a calculation of masses (PBEsol's bands fitted to HSE06's, with spin-orbit coupling) run on defect chalcopyrite CdIn2Te4 (I-4), carriers: electrons finished: least vertical distance from the electrons' band to the next, near its edge, in HSE06 = 0.63 eV
a calculation of masses (PBEsol's bands fitted to HSE06's, without spin-orbit coupling) run on BaHI (P4/nmm), carriers: electrons finished: least vertical distance from the electrons' band to the next, near its edge, in HSE06 = 1.17 eV
a calculation of masses (PBEsol's bands fitted to HSE06's, with spin-orbit coupling) run on ZnGe4S5 (P3m1), carriers: electrons finished: least vertical distance from the electrons' band to the next, near its edge, in HSE06 = 0.76 eV, least vertical distance from the electrons' band to the next, near its edge, in HSE06, up to 5 eV = 0.76 eV
a calculation of masses (PBEsol's bands fitted to HSE06's, with spin-orbit coupling) run on sodium calcium iodide NaCaI3 (R3c), carriers: electrons finished: least vertical distance from the electrons' band to the next, near its edge, in HSE06 = 0.34 eV
a calculation of masses (PBEsol's bands fitted to HSE06's, without spin-orbit coupling) run on As2Mg5Sb2Sr (P-3m1), carriers: electrons finished: least vertical distance from the electrons' band to the next, near its edge, in HSE06 = 0.14 eV, limited density-of-states mass of the electrons in HSE06 = 1.42 mₑ
a calculation of masses (PBEsol's bands fitted to HSE06's, with spin-orbit coupling only for holes) run on NaCaIBr2 (Cmcm), carriers: both finished: least vertical distance from the electrons' band to the next, near its edge, in HSE06 = 0.60 eV, mean hole mass in HSE06 = 1.07 mₑ, hole mass in HSE06, in the lightest direction = 0.39 mₑ, hole mass in HSE06, in the heaviest direction = 35.06 mₑ, density-of-states mass of the holes in HSE06 = 2.46 mₑ, assured density-of-states mass of the holes in HSE06 = 1.93 mₑ
a calculation of masses (PBEsol's bands fitted to HSE06's, with spin-orbit coupling) run on silver copper sulfide AgCuS (Cmcm), carriers: electrons finished: least vertical distance from the electrons' band to the next, near its edge, in HSE06 = 1.04 eV
hybrid DFT (HSE06) run on ordered inverse spinel O4SnZn2 (P4_122), carriers: electrons finished: least vertical distance from the electrons' band to the next, near its edge, in HSE06 = 2.92 eV, least vertical distance from the electrons' band to the next, near its edge, in HSE06, up to 5 eV = 2.92 eV